DFT results

| crystal | system | functional | remark | log10 of the Na tracer diffusivity D* (or its upper limit) from 600 K MD simulations of the pristine crystal with a universal ML force field [cm²/s] | log10 of the Na-ion conductivity (or its upper bound) at 600 K in the defect-free crystal from MD with a universal machine-learning potential [S/cm] |
|---|---|---|---|---|---|
| antifluorite disodium oxide | element: Na, temperature: 600, vacancies: 0 | PET-MAD, by classical dynamics | an upper limit | -8.40 | -3.25 |